Calculated properties

Formula & Case & Functional & Remark & Result \\
\hline
reaction CH3OH* → CH3* + OH* on Ru(10-15) precovered with 2.2 tmm per nm² & 1.35 nm² cell, tmm: trimethylenemethane & harmonic transition-state theory on RPBE//rev-vdW-DF2 & the layer has a lower arrangement that the search missed; counts from the reactant's rearranged layer; the search may have missed a lower arrangement of the layer & log10 of the reactive uptake coefficient at 300 °C, excluding site blocking by the layer -16.4 \\
reaction Mo((CH3)3CN)2(N(CH3)2)2* → Mo((CH3)3CN)2(CH3NCH2)(N(CH3)2)* + H* on Mo(110) precovered with 14.3 Si per nm² & supercell area of 1.75 nm² & harmonic transition-state theory on optB88-vdW//rev-vdW-DF2 & the same calculation in rev-vdW-DF2 missed its lab check on clean surfaces' barriers & log10 of the reactive sticking coefficient at 300 °C -6.4 \\
the reaction CH3CH2OH* → CH3CHOH* + H* on Ir(111) precovered with 2.5 Me-amd per nm² & 1.61 nm² cell, Me-amd: N,N'-dimethylacetamidinate & harmonic transition-state theory on rev-vdW-DF2 & this method missed its lab check on clean surfaces' barriers; any barrier to entering the layer is left out & log10 of the reactive uptake coefficient at 300 °C, excluding site blocking by the layer -3.5 \\